Calculated properties

formula & symmetry & system & method & remark & result \\
\hline
diamond cubic silicon & - & substitutional Os dopant, ground-state configuration in each charge state & HSE06 & - & triply degenerate eigenvalue of the elastic dipole tensor (q = 0, > 0 for dilatation of the crystal) -1.1 eV \\
copper (111) (clean starting surface, added chlorine coverage 4.6 nm⁻²) & - & recoil ejection of Cl from the surface, topmost Cl, bonded to 3 Cu atoms of the slab, initial velocity along the outward normal, 0.66 nm² supercell, T = 0 K & r2SCAN molecular dynamics & not checked against measurements & residual outward Ek of escaped Cl (est., E_recoil = 3.74 eV) 0.14 eV; residual outward Ek of escaped Cl (est., E_recoil = 5.138 eV) 1.58 eV \\
bare (110) face of RuAl & - & Si atom (in SiH; bonded to H, and to 2 Ru of the surface; one of 2 alike) of reacted Si2H6 (split into 2 × SiH (on Ru) and 4 × H (on Ru)), adsorption density 1.00 nm⁻² & r2SCAN ΔSCF on r2SCAN+rVV10 geometries & its lab check passed, but had no case like this; other products may be lower & BE(Si 2p3/2) relative to the Fermi edge with single-line experimental calibration 99.11 eV \\
iridium & Fm-3m & freestanding 1.09-nm-thick (110)-oriented thin film, slab of 8 atomic layers, ordered Cl adlayer (9.5 atoms/nm²) on the top surface, 300 K, transport along [1-10] & RPBE on rescaled r2SCAN geometries & not checked against measurements; functionals differ widely on its moments; the adsorbed atoms are so close that they probably repel and overlap; for the clean film: a lower magnetic state may have been missed & ballistic conductance ratio G/G_clean (same crystallographic direction) 0.894 \\
the reaction Ru(PhEt)(chd)* → Ru(cyclo[CH2CHCHCHCHCH])(PhEt)* + H* on Ru(0001) precovered with 7.5 O per nm² & - & 1.59 nm² cell, PhEt: ethylbenzene, chd: 1,3-cyclohexadiene & harmonic transition-state theory on optB88-vdW//rev-vdW-DF2 & the same calculation in rev-vdW-DF2 missed its lab check on clean surfaces' barriers; any barrier to entering the layer is left out; may be too fast, as any rise to the separated fragments isn't counted & log₁₀ of the reaction probability per gas-surface collision at 300 °C, without blocking by the layer 0.0 \\
β-silicon nitride & - & C–Al defect pair (C_N–Al_Si), q = 0, N site (3 × Si, 1.73 Å) & r²SCAN & - & net Bader charge of one nitrogen atom located 3.7 Å from the centre of the defect -2.32 e \\
the reaction Ta(NH)F2* → TaNF2* + H* on N-terminated ε-TaN(10-11) & - & - & optB88-vdW//rev-vdW-DF2 & the same calculation in rev-vdW-DF2 missed its lab check & Ea from the adsorbed reactant 0.95 eV \\
layered hexagonal (held flat) Al0.67Sc0.33N with Mg on 18.8% of the cation sites and compensating vacancies on 6.25% of the N sites & - & stress-free, one quasi-random Al23Sc16Mg9N45 cell & r2SCAN+rVV10 & not checked against measurements & unit-cell dimension a 3.511 Å; unit-cell edge c 4.283 Å \\
a-InGaZnO4 slab with 6.9 surface OH per nm² & - & reaction O-[C3H9Si]* + Hf(NMe2)4 → O-Hf(NMe2)3* + [C3H9Si]NMe2 (Hf(NMe2)4 = tetrakis(dimethylamido)hafnium) at a full inhibitor layer of (dimethylamino)trimethylsilane (bound by SiMe3(NMe2) + H* → SiC3H9* + C2H7N; 3.4 per nm²), simulation cell cross-section 1.16 nm² & HSE06-D3(BJ)//r2SCAN+rVV10 & not checked against measurements; from a constrained structure, not a true saddle; one patch of a glass that a learned potential made; the slab has a lower form & transition-state energy relative to the separated reactants 2.28 eV; activation energy from the adsorbed state 2.96 eV \\
N_Nb in Nb(110) (site depth 4.6 Å) & - & off-site relaxation of N & rev-vdW-DF2 & this method missed its lab check on pure metals & ΔE_sub (N from NH3(g) − 3/2 H2(g), Nb to Nb(s)) 0.71 eV \\
an isolated pair of neutral Cl and Xe atoms & - & lowest electronic state found, the interaction energy over the bare nuclei's repulsion & scalar-relativistic r2SCAN & not checked against measurements & screening function at r = 2 Å 0.000606; screening function at r = 2.2 Å 0.000268; screening function at r = 2.4 Å 8.75e-05; screening function at r = 2.6 Å -4.34e-07; screening function at r = 2.8 Å -3.65e-05 \\
Ca-doped zinc-blende ZnO (4.17% of cations replaced) & - & no applied stress, one SQS realization with cell contents Zn46Ca2O48 & r2SCAN+rVV10 & - & effective coordination number of Zn 4.0; mean interatomic distance from Zn to its bonded neighbors 1.968 Å; effective coordination number of Ca 4.0; mean interatomic distance from Ca to its bonded neighbors 2.189 Å; effective coordination number of O 3.9; mean interatomic distance from O to its bonded neighbors 1.972 Å \\
orthorhombic (Pca2_1) ZrO2(001) ferroelectric capacitor with B-terminated ZrB2(0001) electrodes at zero bias & - & 8-cation-plane slab, ZrB2 of AlB2 type strained in plane to fit the ferroelectric, abrupt interfaces, no domain walls, P taken relative to the cubic CaF2-type phase, planes counted from the interface where P points into the film & r2SCAN+rVV10 & not checked against measurements & mean QTAIM charge of the cations in cation plane 1 2.54 e; mean QTAIM charge of the cations in cation plane 2 2.68 e; mean QTAIM charge of the cations in cation plane 3 2.68 e; mean QTAIM charge of the cations in cation plane 4 2.68 e; mean QTAIM charge of the cations in cation plane 5 2.68 e; mean QTAIM charge of the cations in cation plane 6 2.68 e \\
M-phase (P21/c) ZrO2 (001) film with 8 layers of metal ions and vacuum on both sides & - & 2 H2O adsorbed on each surface per 27 Å² cell & LDA on r2SCAN+rVV10 geometries & the same calculation in r2SCAN+rVV10 missed its lab check & E_surf (mean of both faces, relative to the crystal and free H2O at 0 K) -0.39 J m-2; binding energy per adsorbed H2O relative to the pristine film (negative for favorable binding) -1.872 eV \\
methylated a-SiO2 (SiOCH model) with 2.8 Si-CH3 and 1.4 OH per nm² & - & reaction O-[C4H12NSi]* + RuCp2 → O-Ru(C5H5)* + [C4H12NSi]C5H5 (RuCp2 = bis(cyclopentadienyl)ruthenium) at a full inhibitor layer of bis(dimethylamino)dimethylsilane (bound by SiMe2(NMe2)2 + H* → SiC4H12N* + C2H7N; 0.7 per nm²), lateral cell area 1.45 nm², under 10 Pa of gas & transition-state theory on optB88-vdW//r2SCAN+rVV10 & not checked against measurements; a higher saddle may lie on the way; one patch of a glass that a learned potential made; the slab may have a lower form; with estimated vibrations & base-10 logarithm of the unimolecular rate constant from the adsorbed state in s⁻¹ at 250 °C -21.2 \\
lone Cu adatom on the Ni-alloyed Co(0001) surface, with Ni in 25% of top-layer sites & - & - & RPBE & the added element's arrangement is assumed & shortest distance to an Ni atom at the transition state of the lowest-barrier hop 2.36 Å; zTS − z_top(clean) for the lowest-barrier hop 1.93 Å; atoms-in-molecules (AIM) charge at the saddle point of the minimum-barrier hop 0.02 e; abs(ms) of the adatom from Hirshfeld partitioning, saddle point of the lowest-barrier hop 0.05 μ_B \\
the aqueous conversion of [Hg(C3H4N2)(H2O)5]²⁺ (distorted octahedral, singlet, ligand bound by 1 ring N, protonated at ring N) to [Hg(C3H4N2)(H2O)3]²⁺ (seesaw, singlet, ligand bound by 1 ring N, protonated at ring N) & - & balanced by liquid water; ligand, in any protonation state: imidazole & PBE0-D3(BJ)/SMD//B3LYP-D4 with no outer waters & not checked against measurements & standard-state Gibbs free energy change (25 °C) -8.2 kJ mol⁻¹ \\
antiparallel bilayer of CdI2-type CaCl2 on InSe with its upper layer shifted 1/6 of the cell's long diagonal from AbbA AcB stacking & - & sites lettered from the bottom, anions in capitals, strained to a common lattice, AbbA BaC is at 1/3 & r2SCAN+rVV10 & not checked against measurements & energy with respect to the AbbA BaC stacking configuration 48.40 meV per unit cell; interlayer separation measured between the facing planes of atoms 3.526 Å; potential step ΔV (upper minus lower vacuum) 54.7 mV \\
gaseous SiHMeCl2 & - & name: dichloro(methyl)silane & ωB97M-V//ωB97X-D3(BJ) & not checked against measurements & vertical ionization energy 11.19 eV; AIE 10.56 eV \\
monoclinic hafnium oxide & - & N–C defect pair (N_O–C_O), charge +2, spin 1/2, on the O site with 3 Hf at a mean 2.08 Å and the O site with 3 Hf at a mean 2.08 Å, about C1 symmetry, nucleus: Hf with 5 O at 2.05 to 2.15 Å, 1 N at 2.25 Å and 1 C at 2.27 Å, 2.27 Å from the atom with the most spin & HSE06 & - & spin-up minus spin-down electron count in the atom's Voronoi cell 0.145 electrons; p-orbital spin population in the atom's PAW sphere 0.008 electrons; d contribution to the site's PAW-sphere spin magnetisation 0.121 electrons \\
(100) HfF4 surface & - & reaction HfH2* + 2 F* → Hf vacancy + HfH2F2(g) at a top Hf atom (originally bonded to 6 F), 1.52 nm^2 surface supercell & ωB97M-V//r2SCAN+rVV10 & not checked against measurements & energy required for desorption of the etch product 3.57 eV \\
bixbyite In2O3 & Ia-3 & Ca on In's site, charge 0, spin 1/2, on the In site with 6 O at a mean 2.18 Å, about C1 symmetry, nucleus: In with 6 O at 2.12 to 2.24 Å, 2.23 Å from the atom with the most spin & HSE06 & a lower, rearranged state exists & ¹¹⁵In nuclear quadrupole coupling constant 184 MHz; asymmetry parameter of the electric-field-gradient (EFG) tensor 0.47; spin-up minus spin-down electron count in the atom's Voronoi cell -0.007 electrons; atomic s spin population ρs (PAW sphere) -0.003 electrons; p-orbital spin population in the atom's PAW sphere -0.006 electrons; d contribution to the site's PAW-sphere spin magnetisation -0.001 electrons \\
a-Ta2O5 slab with 4.7 surface OH per nm² & - & reaction O-H* + MoO2Cl2 → O-MoO2Cl* + HCl at a full inhibitor layer of ethanol (bound by EtOH + OH* → C2H5O* + H2O; 4.7 per nm²), less one molecule per cell,, lateral cell area 1.27 nm², under 10 Pa of gas & transition-state theory on optB88-vdW//r2SCAN+rVV10 & not checked against measurements; from a constrained structure, not a true saddle; one patch of a glass that a learned potential made; the products lie above the transition state; the slab has a lower form; with estimated vibrations & log10(r_net / s⁻¹) per site at 250 °C, competing reactions neglected 3.4; log10(r_net / s⁻¹) per site at 400 °C, competing reactions neglected 3.0; log10(r_net / s⁻¹) per site at 550 °C, competing reactions neglected 2.5 \\
otherwise bare Si0.5Ge0.5(001)-2×1 surface, biaxially strained by −2.0% to match the in-plane lattice of Si & - & reaction Cl* + H* → HCl(g) (recombinative desorption) at the two atoms of one dimer (Ge-Cl and Ge-H), periodic surface cell, 2.36 nm² & rev-vdW-DF2//r2SCAN+rVV10 & not checked against measurements; one random arrangement of the alloy; the reference surface relaxed to a lower form & reaction energy ΔEr to the isolated products 1.52 eV; ΔE(ads. products), pre-desorption reaction energy 1.37 eV; desorption energy of the volatile product 0.15 eV \\